{"compound": "copper(I) tetracyanoborate", "space_group": "P-43m", "system": "-1.6% (001) biaxial strain", "method": "r2SCAN+D4", "lowest zone-center optical phonon frequency (negative if imaginary) [cm-1]": 74.66, "average ε∞": 3.151, "orientationally averaged refractive index in the long-wavelength limit": 1.775, "ne − no": 0.033}
{"compound": "PtN2O2", "space_group": "R-3m", "system": "at 3 GPa", "method": "r2SCAN+D3(BJ)", "lowest zone-center optical phonon frequency (negative if imaginary) [cm-1]": 85.85}